Calculated properties

β-trisilicon tetranitride, Re replacing Si, charge 0, spin 1/2, about Cs symmetry, nucleus: Re with 5 N at 1.89 to 2.58 Å, part of the defect and with the most spin by r²SCAN on HSE06 geometries (remark: transition-metal guests' couplings missed their lab check; the orbital term is left out, and may be large) → axial ¹⁸⁷Re hyperfine coupling b (A∥ = a + 2b) -194 MHz
monoclinic HfO2 [P21/c], Ca on Hf's site next to interstitial H, net spin 1 μB at charge 0 and 0 μB at charge -1 by HISS (remark: one charge is never the lowest (negative U); such values missed their lab check) → effective phonon energy (charge 0, along the 0/-1 configuration coordinate) 27 meV, relaxation energy (charge -1, from the geometry of charge 0) 1.61 eV, Huang Rhys factor (charge -1, from the geometry of charge 0) 50, effective phonon energy (charge -1, along the 0/-1 configuration coordinate) 29 meV, emission width at 0 K (electron capture at charge 0) 0.58 eV
gaseous IrMe2, name: dimethyliridium by G0W0@ωB97X-D3(BJ)//ωB97X-D3(BJ) (remark: not checked against measurements) → binding energy of occupied level 1 (counted from the highest, with levels of like energy grouped) 7.9 eV, binding energy of occupied level 2 (counted from the highest, with levels of like energy grouped) 8.2 eV, binding energy of occupied level 3 (counted from the highest, with levels of like energy grouped) 8.5 eV, binding energy of occupied level 4 (counted from the highest, with levels of like energy grouped) 8.7 eV, binding energy of occupied level 5 (counted from the highest, with levels of like energy grouped) 9.2 eV, binding energy of occupied level 6 (counted from the highest, with levels of like energy grouped) 11.3 eV
metathesis reaction TaH<sub>3</sub>F<sub>2</sub> + SiH<sub>4</sub> → TaH<sub>4</sub>F + SiH<sub>3</sub>F in the gas phase by transition-state theory with Eckart tunneling on PW6B95-D3(BJ)//ωB97X-D3(BJ) (remark: not checked against measurements) → log10 of the rate constant in cm³ molecule⁻¹ s⁻¹ (100 °C, high-pressure limit) -26.0, log10 of the rate constant in cm³ molecule⁻¹ s⁻¹ (200 °C, high-pressure limit) -23.4, log10 of the rate constant in cm³ molecule⁻¹ s⁻¹ (300 °C, high-pressure limit) -21.7, log10 of the rate constant in cm³ molecule⁻¹ s⁻¹ (400 °C, high-pressure limit) -20.4
hydroxylated β-Ga2O3(010), with 5.8 terminal OH and 5.8 bridging OH per nm², reaction O-InEt2* + H2O → O-InEt(OH)* + C2H6 (co-reactant's ligand exchange; following O-H* + InEt3 → O-InEt2* + C2H6; the grafted In is bonded to one O and two OH of the surface), 1.37 nm² cell by HSE06-D3(BJ)//r²SCAN+rVV10 (remark: r2SCAN+rVV10 missed its lab check on barriers; a higher saddle may lie on the way; a lower path may exist; the saddle covers only a later part of the step; the saddle covers only part of the step) → reverse barrier (from the adsorbed products) 1.53 eV
amorphous mixed oxide of indium, gallium and zinc in the atomic proportions 2:3:1, O atom (bonded to 1 In and 3 Ga; to 3 Ga without the defect; 3.44 Å from the defect) at an O vacancy (charge +2; the missing O was bonded to 2 In and 2 Zn; nearest metals In at 1.8 Å, Zn at 2.0 Å, Zn at 2.3 Å, In at 3.0 Å and Ga at 3.3 Å) by r2SCAN (remark: not checked against measurements; a learned potential made the glass; without the cell's charged background, about 0.2 eV higher per unit of positive charge; with the core hole its sign may differ) → initial-state O 1s binding-energy shift (relative to its element's mean in the defect-free film) 0.27 eV, initial-state O 1s binding-energy shift (relative to the same atom without the defect) 0.47 eV
gaseous InCl2(hfac)⁺, doublet, cation of: dichloro(hexafluoroacetylacetonato)indium by ωB97X-D3(BJ) → In-Cl distance (center to ligand) 2.239 Å, In-O distance (center to ligand) 2.274 Å, Cl-In-Cl angle 152 degrees, smallest Cl-In-O angle 101 degrees, largest Cl-In-O angle 102 degrees, O-In-O angle 78 degrees
clean Pd(111), ordered monolayer of the amine C4H11N (R-NH2 → RNH2*, R = butyl) by r²SCAN+rVV10 on rev-vdW-DF2 geometries (remark: this kind of calculation missed its lab check; r2SCAN+rVV10's magnetism here may be an artefact) → packing density with the lowest energy per molecule (out of 3.81, 4.36 and 5.09) 3.81 molecules/nm²
clean GaN(10-10) surface with an adsorbed Re_4 cluster, lowest-energy isomer identified, without surface reaction by HSE06+D3(BJ)//r²SCAN+rVV10 (remark: the same calculation in r2SCAN+rVV10 missed its lab check; rests on an intact structure that is metastable against reacting with the surface) → binding energy per atom against isolated adatoms (positive if bound) 1.70 eV, energy to split into adsorbed clusters of 2 and 2 atoms 1.78 eV
tungsten hemicarbide [P-31m, #162], Rh diffusion via vacancies, replacing tungsten, with a tungsten-site vacancy as its partner by r2SCAN → Bader charge of Rh (in the lowest state) -0.08 e, magnetic moment of Rh (in the lowest state) 0 μB, relaxation volume (in the lowest state) -4.8 Å³, shortest Rh-C distance (in the lowest state) 2.04 Å
hydrogenated amorphous silicon carbide (SiC:H) with 42% H (modelled as Si40C44H60), reaction Si-Si + H2S → Si-SH + H-Si of one molecule with one Si-Si bond, at one 2.47 Å bond picked as typical, with the attacked Si bonded to 3 C and 1 Si, and the leaving Si to 3 C and 1 Si at angles of 101°, 110° and 119° to the bond by rev-vdW-DF2 on r²SCAN+rVV10 geometries (remark: not checked against measurements; the glass is a bond-switching model) → energy of the molecule beside the bond before it reacts (relative to the free gas and the empty glass) 2.05 eV
amorphous mixed oxide of indium, gallium and zinc in the atomic proportions 1:2:1, O atom (bonded to 1 In and 2 Ga; to 2 In and 2 Ga without the defect; 3.08 Å from the defect) at an O vacancy holding one H (charge -1; as H on metal; the missing O was bonded to 1 In and 2 Zn; nearest metals Zn at 1.7 Å, Zn at 1.9 Å, In at 2.3 Å, Ga at 3.3 Å and Ga at 3.7 Å) by LAK on r²SCAN geometries (remark: such values missed their lab check; a learned potential made the glass; metals trap two of the electrons, and in HSE06 such forms are almost never as stable as charge +1) → quadrupole coupling C_Q of ¹⁷O 3.45 MHz